{"formula": "AgSb3", "sg": "R-3m", "case": "(11-20) slab, 12.6 Å slab", "xc": "HSE", "remark": "doubtful: it includes the strain energy of another functional's geometry", "surface formation energy [J/m2]": 0.41}
{"formula": "TmAu2", "sg": "I4/mmm", "case": "(001) surface, 4.5 Å film", "xc": "PBEsol+SOC", "surface formation energy [J/m2]": 1.18}
{"formula": "Rb2TeAt6", "sg": "I4/m", "case": "(101) slab, 6.7 Å slab", "xc": "r²SCAN", "surface formation energy [J/m2]": 0.07}
{"formula": "RbAgGaF6", "sg": "C2", "case": "(100) surface, 8.6 Å film", "xc": "SevenNet-0 (machine-learned potential)", "remark": "doubtful", "surface formation energy [J/m2]": 0.27}
{"formula": "SnO2", "sg": "Pnma", "case": "(001) surface, 5.6 Å film", "xc": "GGA-PBEsol", "surface formation energy [J/m2]": 0.78}
{"formula": "PbO (lead(II) oxide)", "sg": "P212121", "case": "(010) slab, 8.2 Å slab", "xc": "GGA-PBEsol", "remark": "doubtful: a label or description may not fit the structure that was computed", "surface formation energy [J/m2]": 0.26}
{"formula": "Y2IrNi", "sg": "P21/m", "case": "(100) surface, 15.6 Å film", "xc": "r²SCAN", "surface formation energy [J/m2]": 1.00}
{"formula": "CuIr", "sg": "C2/m", "case": "(100) slab, 4.3 Å slab", "xc": "DFT-LDA", "remark": "doubtful: it includes the strain energy of another functional's geometry", "surface formation energy [J/m2]": 2.67}
{"formula": "MoWTa", "sg": "Fmm2", "case": "(100) slab, 7.9 Å slab", "xc": "rev-vdW-DF2", "remark": "doubtful: it includes the strain energy of another functional's geometry", "surface formation energy [J/m2]": 3.79}
{"formula": "Ti3Zr3SiAs2", "sg": "P-62m", "case": "(10-10) slab, 6.0 Å slab", "xc": "DFT-LDA", "remark": "doubtful: it includes the strain energy of another functional's geometry", "surface formation energy [J/m2]": 2.18}
{"formula": "YMg2As2", "sg": "P-3m1", "case": "(0001) slab, 13.7 Å slab", "xc": "PET-MAD-S 1.6 (machine-learned potential)", "surface formation energy [J/m2]": 0.72}
{"formula": "Ga2Pd2ScY", "sg": "P-3m1", "case": "(10-10) slab, 11.4 Å slab", "xc": "MS1", "remark": "doubtful: it includes the strain energy of another functional's geometry", "surface formation energy [J/m2]": 1.82}
{"formula": "HfBe2", "sg": "P6/mmm", "case": "(11-20) slab, 11.3 Å slab", "xc": "r²SCAN+SOC", "remark": "doubtful: it includes the strain energy of another functional's geometry", "surface formation energy [J/m2]": 2.73}
{"formula": "AlCuRh2", "sg": "Fm-3m", "case": "(110) slab, 8.3 Å slab", "xc": "rev-vdW-DF2", "remark": "doubtful: it includes the strain energy of another functional's geometry", "surface formation energy [J/m2]": 2.13}
{"formula": "AlPdZr2", "sg": "P4/mmm", "case": "(110) slab, 4.2 Å slab", "xc": "GGA-PBEsol", "surface formation energy [J/m2]": 1.75}
{"formula": "TiZrSiGe", "sg": "Pm", "case": "(010) slab, 5.5 Å slab", "xc": "HSE", "remark": "doubtful: it includes the strain energy of another functional's geometry", "surface formation energy [J/m2]": 1.71}
{"formula": "Zn3NiRh2", "sg": "P-3m1", "case": "(10-10) slab, 3.6 Å slab", "xc": "r²SCAN", "surface formation energy [J/m2]": 2.05}
{"formula": "CoIr3Si2", "sg": "Pmc21", "case": "(110) slab, 6.9 Å slab", "xc": "SevenNet-l3i5 (machine-learned potential)", "surface formation energy [J/m2]": 2.28}
{"formula": "hexagonal hafnium diboride", "case": "(11-20) slab, 9.4 Å slab", "xc": "GGA-PBEsol", "surface formation energy [J/m2]": 4.03}
{"formula": "Ga5ZnAg6", "sg": "C2/m", "case": "(010) slab, 4.4 Å slab", "xc": "GAM", "remark": "doubtful: it includes the strain energy of another functional's geometry", "surface formation energy [J/m2]": 0.77}
{"formula": "In2Rh", "sg": "Fm-3m", "case": "(111) slab, 10.9 Å slab", "xc": "HISS", "remark": "doubtful: it includes the strain energy of another functional's geometry", "surface formation energy [J/m2]": 0.96}
{"formula": "In2Ba3O4S2", "sg": "I4/mmm", "case": "(101) slab, 8.4 Å slab", "xc": "SevenNet-0 (machine-learned potential)", "surface formation energy [J/m2]": 0.60}
{"formula": "NbPd", "sg": "P4/mmm", "case": "(110) surface, 11.8 Å film", "xc": "r²SCAN", "surface formation energy [J/m2]": 2.26}
{"formula": "Sn2Rh2Sr", "sg": "I4/mmm", "case": "(101) slab, 4.1 Å slab", "xc": "r²SCAN+SOC", "surface formation energy [J/m2]": 1.13}